DFT results

- ZrSi [Cmcm], stoichiometric crystal: r2SCAN + transition-state theory with r2SCAN vibrations (remark: this method missed its lab check on diffusion in compounds; a lower path may exist) local Arrhenius slope −k_B ∂ln D/∂(1/T) at 300 °C for net-transport, non-tracer D of Zr along c 5.62 eV, log₁₀ of the c-axis Zr diffusivity for net mass transport (not the tracer diffusivity) in cm²/s at 100 °C -76.0, log₁₀ of the c-axis Zr diffusivity for net mass transport (not the tracer diffusivity) in cm²/s at 300 °C -49.6, log₁₀ of the c-axis Zr diffusivity for net mass transport (not the tracer diffusivity) in cm²/s at 400 °C -42.2, pre-exponential factor of the net-transport (non-tracer) diffusion coefficient of Zr along the c axis 0.7 cm²/s, activation volume ΔV* of the net-transport diffusion coefficient of Zr along c (not the tracer coefficient) 1.22 atomic volumes